formula; case; method; remark; Rh 3d5/2 binding energy (referenced to the Fermi level, calibrated to one measured line) [eV]; Rh 3d5/2 binding energy shift relative to the substrate peak [eV]; initial-state part of BE(Rh 3d5/2) − BE(substrate Rh 3d5/2) [eV]; final-state relaxation term in BE(Rh 3d5/2) − BE(substrate Rh 3d5/2) [eV]
bare Rh(111) surface; "surface Rh atom (bonded to 9 Rh, and to Cl and Mo of the adsorbate; 0.1 Å above the adsorbate-free surface's top heavy atom) beside intact adsorbed MoO2Cl2, coverage 1.01 per nm²"; r2SCAN ΔSCF on r2SCAN+rVV10 geometries; "its lab check passed, but had no case like this; at best metastable, as a reacted form is lower"; 307.19; -0.03; -0.14; 0.11